We ran r2SCAN+rVV10 on the reaction Ge-Ge + CH3OH → Ge-OCH3 + H-Ge of one molecule with one Ge-Ge bond in amorphous GeSe (at one 2.72 Å bond picked as typical, with the attacked Ge bonded to 2 Se and 1 Ge, and the leaving Ge to 2 Se and 2 Ge at angles of 114°, 115° and 127° to the bond, with the molecule beside it, before it reacts) (remark: a learned potential made the glass) and found that its Bader charge of the attacked Ge is 0.77 e, its Bader charge of the leaving Ge is 0.45 e, its Bader charge of the molecule's O is -1.20 e and its Bader charge of the transferred H is 0.60 e.
We ran DD-PBE0 on HSE06 geometries on Cu on Si's site in 3C-SiC (F-43m) (3C polytype, charge 0, spin 3/2, about Td symmetry, nucleus: Cu with 4 C at 2.01 Å, part of the defect and with the most spin) (remark: transition-metal guests' couplings missed their lab check; much of the isotropic part may be the PAW potential's error; the orbital term is left out, and may be large) and found that its isotropic ⁶³Cu hyperfine coupling a is -135 MHz.